mBEEF gives Tl2PdHgI6 [#12] (remark: doubtful) an orientationally averaged effective hole mass (harmonic average) of 1.504 m_0.
LDA predicts that Au2CaSnSe2Te2 [#5] has an orientationally averaged effective hole mass (harmonic average) of 0.789 m_0.
PBEsol gives Al4PAs2Sb [#115] (remark: doubtful) an orientationally averaged effective hole mass (harmonic average) of 0.250 m_0.
r2SCAN+D4 predicts that Ca4BiTe2Br [#139] has an orientationally averaged effective hole mass (harmonic average) of 0.497 m_0.
r2SCAN predicts that CdInGaTe4 [#82] has an orientationally averaged effective hole mass (harmonic average) of 0.275 m_0, a Hill shear modulus of 16.23 GPa, a Young's modulus E in the Hill approximation of 40.84 GPa, an elastic stiffness coefficient c11 of 41.62 GPa and an elastic stiffness coefficient c12 of 21.75 GPa.
mBEEF gives K2Na2Mg3ZnP4 [#42] (remark: doubtful) an orientationally averaged effective hole mass (harmonic average) of 0.787 m_0.
PBEsol+SOC gives Fr2TlScCl6 [#225] an orientationally averaged effective hole mass (harmonic average) of 0.659 m_0, a Hill shear modulus of 7.51 GPa, a Young's modulus E in the Hill approximation of 20.20 GPa, an elastic stiffness coefficient c11 of 47.92 GPa and an elastic stiffness coefficient c12 of 8.46 GPa.
PBEsol gives SnGeSi8 [#8] (remark: doubtful: the gap is so narrow that the bands may be inverted) an orientationally averaged effective hole mass (harmonic average) of 0.197 m_0.
PBEsol predicts that ScSbO4 [#65] has an orientationally averaged effective hole mass (harmonic average) of 1.634 m_0, a Hill shear modulus of 92.64 GPa, a Young's modulus E in the Hill approximation of 238.4 GPa, a Hill-averaged Poisson ratio of 0.287 and an aggregate compressional wave velocity VP of 7.602 km s⁻¹.
LDA predicts that Mg2SeTe [#123] has an orientationally averaged effective hole mass (harmonic average) of 0.326 m_0.
PBEsol+D3 predicts that Be2STe [#122] has an orientationally averaged effective hole mass (harmonic average) of 0.549 m_0.
LDA predicts that HfSi2GeO8 [#71] has an orientationally averaged effective hole mass (harmonic average) of 1.508 m_0.